Relaxed structures from a DFT study of interstitial O near the interface of amorphous ZrO2 on amorphous Al2O3

They can include metastable forms and reference structures, such as a clean host or a free molecule. Learned potentials proposed many of the starting structures, and made any amorphous part.

A periodic cell (Al52O159Zr40, charge +1, net moment 1 μB), relaxed in r2SCAN:
251
Lattice="11 0 0 0 11 0 0 0 23.5601" pbc="T T T"
Al 3.249 7.14 0.096
O 0.663 4.497 0.179
Zr 10.974 6.536 0.199
Zr 4.588 2.216 0.41
Zr 1.056 9.457 0.396
O 7.033 7.23 0.523
O 2.265 0.139 0.596
O 9.557 3.084 0.575
O 3.686 5.417 0.58
Zr 8.087 1.762 0.825
O 10.037 8.275 1.071
Zr 7.986 8.899 1.082
Zr 4.436 9.98 1.059
O 1.603 7.554 1.313
O 4.332 7.777 1.431
O 8.565 10.918 1.441
O 7.403 4.965 1.589
O 0.814 1.925 1.693
O 6.271 9.82 1.768
Zr 5.324 5.774 1.87
O 4.331 1.04 1.986
O 4.971 3.649 1.999
O 10.159 5.838 2.128
Zr 10.973 3.781 2.187
O 0.705 9.822 2.406
O 6.941 1.601 2.602
O 3.288 9.853 2.742
Zr 2.055 0.582 2.781
O 1.601 4.321 3.069
Zr 10.611 8.066 3.061
O 8.462 8.928 3.136
Zr 2.942 7.911 3.273
Zr 8.267 5.327 3.384
O 3.918 6.13 3.383
O 6.626 6.685 3.384
Zr 7.409 10.772 3.477
Zr 5.177 2.374 3.579
O 9.477 3.596 3.612
O 1.206 7.064 3.942
O 3.297 1.579 4.116
O 9.068 0.732 4.216
O 6.923 3.904 4.225
O 9.361 6.949 4.405
O 0.982 0.74 4.5
O 6.028 9.543 4.465
Zr 2.651 4.971 4.604
O 4.392 3.888 4.71
Zr 7.432 7.926 4.88
Zr 8.344 2.499 5.043
O 10.874 8.97 4.967
O 6.493 1.414 5.161
O 3.41 8.348 5.203
Zr 10.406 10.833 5.527
O 1.79 3.377 5.637
O 7.488 5.966 5.73
O 8.445 9.675 5.657
Zr 2.37 1.412 5.984
Zr 5.804 4.734 5.992
Zr 10.874 7.129 6.032
O 1.561 5.897 6.145
Zr 4.771 9.442 6.152
O 4.185 0.418 6.293
O 10.043 1.977 6.302
O 10.147 5.167 6.304
O 4.13 5.881 6.458
O 7.66 3.449 6.735
O 6.49 8.302 6.678
O 1.363 10.846 6.796
O 4.846 3.235 7.209
Zr 0.702 4.1 7.191
Zr 5.787 1.412 7.433
O 1.058 8.087 7.419
Zr 8.456 5.242 7.552
Zr 2.84 6.918 7.626
Zr 7.837 9.663 7.589
O 9.975 10.444 7.579
O 7.815 0.788 7.673
O 9.324 7.338 7.656
O 1.582 2.324 7.924
O 5.845 10.352 7.944
O 6.386 5.311 8.011
O 3.738 8.752 7.974
Zr 9.588 1.586 8.271
O 9.99 3.726 8.437
Zr 0.818 9.874 8.441
O 1.523 5.436 8.515
O 4.006 0.988 8.89
Zr 5.072 4.203 9.038
O 6.182 2.433 9.248
O 4.012 6.139 9.447
O 0.056 0.714 9.537
O 8.499 9.326 9.515
Zr 4.357 10.025 9.539
O 8.6 5.59 9.589
Zr 2.278 1.766 9.783
O 3.202 3.68 9.784
Zr 9.489 7.433 9.886
O 2.238 10.426 9.875
O 8.98 2.147 10.147
O 2.022 7.509 10.061
O 5.912 8.498 10.127
O 0.13 8.67 10.083
Zr 2.069 5.339 10.459
O 0.844 3.686 10.621
Zr 9.638 4.045 10.612
O 5.834 10.937 10.758
O 5.595 4.104 11.085
O 10.726 6.045 11.055
Zr 4.742 7.18 11.072
Zr 5.676 1.893 11.151
Zr 7.374 9.655 11.194
O 3.712 8.919 11.35
Zr 10.233 0.879 11.484
O 3.75 1.654 11.451
O 8.544 7.861 11.595
Zr 1.593 8.999 11.617
O 1.338 1.449 11.772
O 8.252 0.38 11.952
O 8.313 4.434 12.142
O 3.221 6.092 12.08
O 6.324 6.538 12.204
O 10.231 2.758 12.282
Al 6.606 4.78 12.301
O 10.988 10.118 12.307
Al 0.941 3.186 12.368
Al 10.836 6.286 12.839
Al 2.803 1.26 12.921
O 6.51 2.162 12.974
O 1.157 7.497 13.011
Al 7.676 7.35 13.129
O 7.058 9.095 13.148
O 0.796 4.821 13.163
O 2.17 10.486 13.367
Al 8.16 1.381 13.53
O 2.277 2.918 13.548
O 9.195 6.307 13.664
O 4.31 0.657 13.806
O 9.885 0.775 13.847
Al 2.791 6.636 13.77
O 6.709 4.673 14.057
O 3.589 8.229 14.12
Al 0.373 10.705 14.08
Al 8.485 4.567 14.162
Al 3.619 10.04 14.407
Al 5.664 1.542 14.475
O 8.702 2.838 14.475
O 4.449 5.909 14.519
O 7.101 0.475 14.698
Al 1.597 4.092 14.842
Al 6.952 9.709 14.807
O 6.858 7.332 14.888
O 0.92 1.201 15.104
Al 10.283 2.137 15.099
Al 4.98 7.556 15.12
O 2.033 5.837 15.228
Al 5.444 4.687 15.267
O 5.261 9.512 15.35
O 10.878 3.863 15.443
O 10.867 9.66 15.402
O 5.217 2.926 15.487
O 8.284 9.188 15.835
O 3.125 10.794 15.944
O 8.478 5.224 15.954
Al 8.256 7.322 16.097
O 2.418 3.19 16.184
Al 2.248 1.32 16.276
O 10.026 7.093 16.367
O 9.676 1.24 16.501
Al 10.267 5.197 16.589
Al 9.371 10.437 16.555
Al 0.094 8.471 16.688
O 4.447 7.327 16.776
O 5.859 4.893 17.047
Al 2.275 6.244 16.979
Al 4.601 10.316 16.962
O 5.379 0.845 17.078
Al 5.519 2.524 17.257
O 1.631 7.881 17.353
O 7.278 2.888 17.47
Al 7.661 4.698 17.495
O 0.735 5.495 17.509
Al 8.511 1.679 17.724
O 7.421 7.083 17.676
O 10.356 9.68 17.828
O 8.086 10.988 17.824
O 2.55 1.585 17.985
Al 2.548 3.418 17.97
Al 5.683 7.635 17.956
O 5.797 9.377 18.008
O 9.579 4.397 18.108
O 3.211 5.208 18.082
O 3.498 9.629 18.241
O 2.15 10.256 18.376
O 4.429 3.179 18.583
Al 4.92 5.009 18.646
Al 2.032 8.589 18.932
Al 7.041 10.18 18.933
O 1.157 3.584 19.102
Al 0.118 5.069 19.182
O 9.06 2.066 19.323
O 7.566 5.062 19.264
O 5.342 6.638 19.354
Al 10.649 10.38 19.447
Al 2.497 0.624 19.537
Al 7.976 6.879 19.494
O 9.706 6.7 19.702
O 7.702 8.759 19.739
O 0.68 0.758 19.787
Al 8.789 3.819 19.782
O 0.555 8.94 19.914
O 6.659 0.406 20.238
O 1.085 6.223 20.182
O 2.957 7.911 20.232
Al 0.818 2.456 20.438
O 5.266 4.469 20.466
O 2.603 2.079 20.559
Al 3.897 3.235 20.596
Al 10.926 7.494 20.65
O 9.353 10.765 20.565
Al 8.204 1.283 20.72
O 10.297 4.086 20.735
O 3.642 10.657 20.685
O 7.801 3.054 21.086
Al 2.63 6.304 21.052
Al 5.65 6.087 21.214
O 7.232 6.907 21.234
Al 5.198 0.281 21.382
O 2.925 4.538 21.397
Al 7.186 8.652 21.429
Al 3.879 8.895 21.387
O 5.011 2.214 21.555
O 5.591 9.36 21.604
Al 6.319 3.454 21.847
O 4.268 6.956 21.97
O 0.365 2.389 22.188
O 10.962 8.016 22.343
Al 9.45 10.604 22.318
O 8.401 0.999 22.494
Al 10.275 3.818 22.605
O 6.284 5.048 22.634
O 8.313 9.283 22.618
O 1.887 6.354 22.702
O 9.352 5.458 22.928
O 3.049 8.93 23.052
O 10.988 10.914 23.074
O 4.999 0.314 23.174
Al 2.43 4.543 23.16
Al 1.226 1.525 23.52
O 6.522 2.665 23.497
O 2.709 2.773 23.475
Al 7.682 5.692 23.506

A periodic cell (Al52O159Zr40, charge +1, net moment 1 μB), relaxed in r2SCAN:
251
Lattice="11 0 0 0 11 0 0 0 23.5601" pbc="T T T"
Al 3.25 7.14 0.095
O 0.663 4.498 0.179
Zr 10.974 6.536 0.199
Zr 4.588 2.217 0.41
Zr 1.056 9.457 0.396
O 7.032 7.23 0.524
O 2.265 0.139 0.596
O 9.556 3.084 0.575
O 3.686 5.417 0.58
Zr 8.087 1.763 0.825
O 10.036 8.275 1.071
Zr 7.986 8.899 1.081
Zr 4.436 9.981 1.059
O 1.602 7.554 1.314
O 4.332 7.778 1.431
O 8.565 10.918 1.441
O 7.403 4.965 1.589
O 0.814 1.925 1.693
O 6.27 9.82 1.768
Zr 5.324 5.774 1.87
O 4.331 1.04 1.986
O 4.971 3.649 1.999
O 10.159 5.838 2.129
Zr 10.973 3.781 2.187
O 0.705 9.823 2.406
O 6.941 1.601 2.603
O 3.288 9.853 2.742
Zr 2.054 0.582 2.781
O 1.601 4.322 3.068
Zr 10.611 8.067 3.061
O 8.462 8.928 3.136
Zr 2.942 7.911 3.273
Zr 8.267 5.327 3.384
O 3.918 6.13 3.383
O 6.626 6.685 3.384
Zr 7.409 10.773 3.477
Zr 5.177 2.374 3.579
O 9.477 3.596 3.612
O 1.206 7.064 3.942
O 3.297 1.579 4.116
O 9.068 0.732 4.216
O 6.923 3.904 4.225
O 9.361 6.95 4.405
O 0.982 0.741 4.5
O 6.027 9.543 4.465
Zr 2.651 4.971 4.604
O 4.392 3.888 4.709
Zr 7.432 7.926 4.88
Zr 8.344 2.499 5.043
O 10.874 8.971 4.967
O 6.493 1.415 5.161
O 3.41 8.347 5.203
Zr 10.405 10.834 5.527
O 1.79 3.377 5.637
O 7.488 5.966 5.729
O 8.445 9.675 5.657
Zr 2.37 1.413 5.984
Zr 5.804 4.734 5.992
Zr 10.874 7.129 6.031
O 1.561 5.897 6.145
Zr 4.771 9.443 6.151
O 4.185 0.418 6.293
O 10.042 1.977 6.302
O 10.147 5.167 6.304
O 4.13 5.881 6.459
O 7.66 3.45 6.735
O 6.49 8.302 6.678
O 1.363 10.847 6.796
O 4.846 3.235 7.208
Zr 0.702 4.101 7.191
Zr 5.787 1.412 7.433
O 1.058 8.087 7.419
Zr 8.456 5.243 7.552
Zr 2.84 6.919 7.626
Zr 7.837 9.663 7.589
O 9.974 10.444 7.579
O 7.814 0.788 7.673
O 9.324 7.337 7.656
O 1.582 2.324 7.924
O 5.845 10.353 7.944
O 6.386 5.311 8.01
O 3.738 8.753 7.974
Zr 9.587 1.586 8.271
O 9.99 3.726 8.437
Zr 0.818 9.874 8.441
O 1.523 5.437 8.515
O 4.006 0.988 8.89
Zr 5.071 4.204 9.038
O 6.181 2.433 9.248
O 4.012 6.139 9.447
O 0.055 0.715 9.537
O 8.499 9.326 9.514
Zr 4.357 10.025 9.539
O 8.599 5.591 9.59
Zr 2.278 1.766 9.783
O 3.202 3.681 9.784
Zr 9.489 7.433 9.886
O 2.238 10.427 9.875
O 8.979 2.148 10.147
O 2.022 7.509 10.061
O 5.912 8.499 10.127
O 0.13 8.671 10.083
Zr 2.069 5.34 10.459
O 0.843 3.686 10.62
Zr 9.638 4.045 10.613
O 5.834 10.937 10.758
O 5.596 4.104 11.085
O 10.725 6.046 11.055
Zr 4.742 7.18 11.072
Zr 5.676 1.894 11.15
Zr 7.373 9.655 11.194
O 3.712 8.919 11.349
Zr 10.233 0.879 11.484
O 3.749 1.655 11.45
O 8.544 7.862 11.595
Zr 1.592 9 11.617
O 1.338 1.449 11.772
O 8.253 0.38 11.952
O 8.313 4.435 12.142
O 3.221 6.092 12.08
O 6.324 6.538 12.204
O 10.231 2.758 12.282
Al 6.606 4.78 12.302
O 10.988 10.118 12.308
Al 0.941 3.186 12.368
Al 10.836 6.286 12.839
Al 2.803 1.26 12.921
O 6.511 2.163 12.973
O 1.157 7.497 13.011
Al 7.676 7.351 13.129
O 7.057 9.095 13.148
O 0.796 4.821 13.163
O 2.17 10.487 13.368
Al 8.16 1.382 13.53
O 2.277 2.918 13.548
O 9.195 6.308 13.664
O 4.31 0.658 13.805
O 9.885 0.775 13.847
Al 2.791 6.636 13.77
O 6.708 4.672 14.057
O 3.589 8.229 14.12
Al 0.374 10.705 14.08
Al 8.484 4.567 14.162
Al 3.619 10.041 14.408
Al 5.665 1.543 14.473
O 8.702 2.839 14.475
O 4.449 5.909 14.519
O 7.1 0.476 14.698
Al 1.597 4.093 14.842
Al 6.951 9.71 14.807
O 6.858 7.333 14.888
O 0.92 1.201 15.105
Al 10.283 2.137 15.099
Al 4.979 7.556 15.12
O 2.033 5.837 15.228
Al 5.444 4.686 15.267
O 10.878 3.863 15.443
O 5.261 9.513 15.35
O 10.867 9.66 15.402
O 5.218 2.924 15.488
O 8.283 9.189 15.835
O 3.127 10.796 15.945
O 8.478 5.225 15.954
Al 8.256 7.323 16.097
O 2.418 3.191 16.183
Al 2.248 1.321 16.276
O 10.026 7.093 16.367
O 9.675 1.24 16.501
Al 10.267 5.197 16.589
Al 9.37 10.437 16.555
Al 0.094 8.471 16.688
O 4.446 7.327 16.776
O 5.858 4.893 17.048
Al 2.275 6.245 16.979
Al 4.601 10.317 16.963
O 5.379 0.844 17.085
Al 5.519 2.523 17.258
O 1.631 7.881 17.353
O 7.278 2.889 17.47
Al 7.66 4.698 17.495
O 0.735 5.495 17.509
Al 8.51 1.679 17.724
O 7.421 7.082 17.676
O 10.356 9.681 17.828
O 8.086 10.988 17.824
O 2.55 1.585 17.985
Al 2.548 3.418 17.97
Al 5.682 7.635 17.956
O 5.796 9.376 18.008
O 9.579 4.398 18.108
O 3.211 5.208 18.082
O 3.497 9.629 18.241
O 2.149 10.256 18.376
O 4.428 3.18 18.584
Al 4.919 5.009 18.646
Al 2.031 8.59 18.932
Al 7.04 10.18 18.933
O 1.157 3.585 19.102
Al 0.118 5.07 19.181
O 9.06 2.067 19.323
O 7.566 5.063 19.264
O 5.341 6.638 19.354
Al 10.649 10.381 19.447
Al 2.496 0.625 19.537
Al 7.976 6.88 19.494
O 9.706 6.701 19.702
O 7.702 8.76 19.739
O 0.68 0.758 19.787
Al 8.789 3.819 19.782
O 0.555 8.94 19.914
O 6.659 0.407 20.238
O 1.085 6.223 20.182
O 2.956 7.912 20.232
Al 0.817 2.457 20.438
O 5.266 4.469 20.466
O 2.602 2.079 20.559
Al 3.897 3.235 20.596
Al 10.926 7.494 20.65
O 9.353 10.766 20.565
Al 8.204 1.283 20.72
O 10.297 4.085 20.735
O 3.642 10.658 20.685
O 7.801 3.054 21.086
Al 2.63 6.305 21.052
Al 5.65 6.087 21.214
O 7.231 6.908 21.233
Al 5.198 0.282 21.382
O 2.925 4.538 21.397
Al 7.185 8.652 21.428
Al 3.879 8.895 21.387
O 5.011 2.214 21.555
O 5.591 9.36 21.603
Al 6.318 3.455 21.847
O 4.268 6.957 21.97
O 0.365 2.389 22.189
O 10.961 8.016 22.343
Al 9.45 10.605 22.318
O 8.401 0.999 22.494
Al 10.275 3.818 22.605
O 6.284 5.048 22.634
O 8.313 9.283 22.618
O 1.887 6.354 22.702
O 9.351 5.458 22.928
O 3.049 8.931 23.052
O 10.988 10.914 23.074
O 4.999 0.314 23.174
Al 2.43 4.543 23.16
Al 1.226 1.525 23.52
O 6.521 2.665 23.497
O 2.709 2.773 23.475
Al 7.682 5.692 23.506

A periodic cell (Al52O159Zr40, charge +2), relaxed in r2SCAN:
251
Lattice="11 0 0 0 11 0 0 0 23.5601" pbc="T T T"
Zr 0.018 6.56 0.149
Al 3.266 7.128 0.112
O 0.697 4.516 0.153
Zr 4.63 2.249 0.417
Zr 1.112 9.462 0.375
O 9.6 3.093 0.518
O 7.064 7.244 0.51
O 2.32 0.14 0.59
O 3.72 5.408 0.569
Zr 8.134 1.77 0.794
O 10.096 8.283 1.052
Zr 8.044 8.895 1.055
Zr 4.477 9.976 1.058
O 1.65 7.549 1.281
O 4.366 7.764 1.449
O 8.577 10.918 1.446
O 7.434 4.982 1.577
O 0.841 1.92 1.679
O 6.306 9.784 1.776
Zr 5.355 5.786 1.872
O 4.345 1.07 1.999
O 5.011 3.662 1.995
Zr 10.995 3.786 2.142
O 10.206 5.854 2.127
O 0.773 9.806 2.399
O 6.987 1.619 2.604
Zr 2.09 0.58 2.771
O 3.357 9.865 2.765
Zr 10.671 8.03 3.045
O 1.622 4.282 3.062
O 8.499 8.923 3.131
Zr 3.001 7.922 3.286
Zr 8.301 5.331 3.362
O 3.958 6.133 3.397
O 6.659 6.682 3.388
Zr 7.419 10.766 3.404
Zr 5.199 2.381 3.571
O 9.489 3.573 3.565
O 1.287 7.035 3.886
O 3.33 1.561 4.137
O 6.953 3.914 4.215
O 9.055 0.682 4.262
O 9.394 6.944 4.406
O 1.005 0.742 4.5
O 6.075 9.573 4.491
Zr 2.64 4.993 4.575
O 4.397 3.895 4.679
Zr 7.454 7.932 4.887
O 10.945 8.946 4.949
Zr 8.366 2.491 5.021
O 6.49 1.449 5.184
O 3.453 8.323 5.261
Zr 10.441 10.8 5.51
O 1.825 3.4 5.669
O 7.497 5.975 5.743
O 8.543 9.562 5.73
Zr 5.812 4.724 5.95
Zr 2.4 1.442 5.968
O 1.518 5.916 6.119
Zr 10.818 7.131 6.072
Zr 4.806 9.477 6.173
O 10.065 1.998 6.29
O 10.121 5.14 6.296
O 4.199 0.454 6.374
O 4.109 5.85 6.437
O 7.624 3.432 6.723
O 6.501 8.325 6.7
O 1.436 10.835 6.785
O 4.832 3.239 7.182
Zr 0.687 4.107 7.188
Zr 5.855 1.459 7.408
O 1.041 8.11 7.419
Zr 8.429 5.207 7.548
Zr 2.849 6.953 7.521
Zr 7.875 9.658 7.622
O 10.042 10.449 7.575
O 7.876 0.779 7.676
O 9.339 7.281 7.704
O 1.529 2.308 7.961
O 6.355 5.343 7.983
O 3.716 8.789 7.978
O 5.878 10.39 7.97
Zr 9.655 1.578 8.258
Zr 0.902 9.91 8.4
O 9.968 3.741 8.451
O 1.463 5.504 8.499
Zr 5.028 4.245 8.985
O 4.106 1.076 9.061
O 6.229 2.525 9.207
O 3.878 6.224 9.415
Zr 4.373 10.045 9.547
O 0.064 0.665 9.568
O 8.517 5.569 9.61
O 8.598 9.301 9.551
Zr 2.24 1.771 9.841
O 3.163 3.716 9.751
Zr 9.425 7.334 9.918
O 2.265 10.472 9.869
O 9.005 2.119 10.136
O 1.647 7.677 10.091
O 0.357 8.388 10.091
O 5.93 8.489 10.109
Zr 2.013 5.335 10.416
O 0.841 3.667 10.636
Zr 9.583 4.017 10.636
O 5.8 10.916 10.841
Zr 5.54 1.894 11.022
O 5.509 4.16 11.037
Zr 4.737 7.17 11.046
O 10.662 6.002 11.072
Zr 7.369 9.639 11.208
O 3.708 8.897 11.305
Zr 10.187 0.89 11.487
O 3.651 1.708 11.524
O 8.512 7.83 11.622
O 1.271 1.447 11.835
Zr 1.65 9.01 11.812
O 8.208 0.373 11.912
O 3.127 6.17 12.035
O 8.244 4.414 12.129
O 6.277 6.518 12.216
O 10.196 2.775 12.302
Al 6.535 4.745 12.29
O 10.954 10.089 12.257
Al 0.909 3.211 12.398
O 6.405 2.158 12.869
Al 10.76 6.275 12.866
Al 2.705 1.29 12.999
O 1.066 7.5 13.061
O 0.736 4.837 13.188
Al 7.603 7.339 13.158
O 7.009 9.092 13.157
O 2.13 10.426 13.389
Al 8.052 1.364 13.486
O 2.281 3.004 13.549
O 9.119 6.285 13.678
O 9.756 0.723 13.806
Al 2.754 6.598 13.783
O 4.184 0.672 13.877
Al 0.262 10.678 14.031
O 6.632 4.634 14.052
O 3.511 8.215 14.122
Al 8.411 4.56 14.175
Al 5.573 1.588 14.37
O 8.612 2.821 14.428
O 4.392 5.899 14.547
Al 3.579 10.031 14.49
O 6.967 0.499 14.665
O 0.871 1.241 14.821
Al 6.843 9.732 14.818
Al 1.54 4.085 14.873
O 6.784 7.307 14.9
Al 10.194 2.129 15.02
O 1.985 5.823 15.248
Al 4.909 7.567 15.152
Al 5.389 4.66 15.283
O 10.809 3.845 15.436
O 5.173 9.495 15.392
O 10.814 9.663 15.391
O 5.181 2.875 15.521
O 8.21 9.195 15.804
O 8.425 5.209 15.969
O 2.984 10.77 15.999
Al 8.194 7.333 16.102
Al 2.005 1.275 16.194
O 2.333 3.122 16.215
O 9.596 1.217 16.423
O 9.976 7.092 16.381
Al 9.297 10.427 16.54
Al 10.233 5.184 16.61
Al 0.046 8.48 16.696
O 4.325 7.354 16.815
Al 2.251 6.279 16.985
O 5.819 4.885 17.051
Al 4.282 10.352 17.24
Al 5.457 2.466 17.291
O 1.627 7.94 17.336
O 5.184 0.806 17.398
O 7.217 2.851 17.5
Al 7.62 4.651 17.494
O 0.723 5.474 17.528
O 0.961 1.16 17.604
Al 8.494 1.666 17.709
O 7.338 7.165 17.668
O 10.304 9.699 17.816
O 7.98 10.991 17.777
Al 2.464 3.464 17.978
Al 5.598 7.644 17.989
O 2.367 1.52 18.087
O 9.573 4.36 18.099
O 3.172 5.211 18.064
O 5.531 9.379 18.178
O 2.967 10.097 18.489
O 4.309 3.158 18.565
Al 4.873 4.991 18.631
Al 2.129 8.647 18.895
Al 6.915 10.209 18.905
O 1.16 3.561 19.206
Al 0.112 5.06 19.235
O 7.593 5.102 19.231
O 9.103 2.046 19.291
O 5.294 6.598 19.353
Al 8 6.93 19.447
Al 10.726 10.43 19.393
O 9.738 6.81 19.637
Al 2.669 0.418 19.686
O 7.653 8.807 19.699
Al 8.794 3.821 19.761
O 0.655 8.979 19.804
O 0.896 0.564 20.045
O 1.118 6.243 20.166
O 3.043 7.92 20.187
O 6.683 0.399 20.272
O 5.331 4.423 20.415
O 2.761 1.992 20.547
Al 1.006 2.313 20.458
O 9.428 10.775 20.529
Al 3.972 3.214 20.59
Al 10.991 7.555 20.583
Al 8.249 1.262 20.694
O 10.217 4.24 20.744
O 3.76 10.595 20.874
O 7.822 3.023 21.047
Al 2.677 6.307 21.017
Al 5.697 6.069 21.168
O 7.268 6.918 21.182
O 2.981 4.527 21.362
Al 7.256 8.658 21.416
Al 3.983 8.828 21.431
Al 5.308 0.255 21.488
O 5.064 2.216 21.611
O 5.682 9.337 21.739
Al 6.375 3.446 21.849
O 4.316 6.947 21.953
O 0.422 2.434 22.14
O 0.05 8.07 22.291
Al 9.531 10.607 22.28
O 8.448 0.981 22.476
Al 10.308 3.86 22.551
O 6.335 5.055 22.592
O 8.415 9.269 22.595
O 1.934 6.35 22.669
O 9.385 5.505 22.948
Al 2.468 4.541 23.128
O 3.106 8.913 23.076
O 0.039 10.957 23.089
O 5.14 0.347 23.263
Al 1.248 1.524 23.504
O 6.585 2.704 23.515
O 2.74 2.771 23.46
Al 7.71 5.708 23.494
